DFT results

Crystal	Space group	Case	Method	Cleaving energy [J/m2]
Hf₂TiS₅Se	Cm, #8	2D slab, 1 layer	SCAN+rVV10	0.27
PtS₂	R-3m, #166	2D slab, 1 layer	r2SCAN+D3(BJ)	0.40
GeO	Pca2₁, #29	2D slab, 2 layers	rVV10	0.39
Sn₅S₆Se₄	C2/m, #12	2D slab, 1 layer	PET-OMat-S+D3(BJ) (machine-learned potential)	0.33
AuInTe2	Pccm	sheet, 2 layers	r2SCAN+rVV10	0.33
Li₂IrCl₆	R-3, #148	2D slab, 2 layers	r2SCAN+rVV10	0.23
Ga₄S₃Te₃	Cm, #8	2D slab, 1 layer	r2SCAN+D3(BJ)	0.22
BiIn₃Sb₂Te₉	Cm, #8	2D slab, 2 layers	r2SCAN+D3(BJ)	0.32
TaMoSe3Te	Cm	sheet, 1 layer	r2SCAN+D3(BJ)	0.43
HfZrSSe₃	Cm, #8	2D slab, 2 layers	r2SCAN+D3(BJ)	0.36
Zr₃VTe₈	R-3m, #166	2D slab, 1 layer	r2SCAN+D3(BJ)	0.35
Ca2CdI6	C2/m	sheet, 3 layers	PET-MAD-S 1.6+D3(BJ) (machine-learned potential)	0.21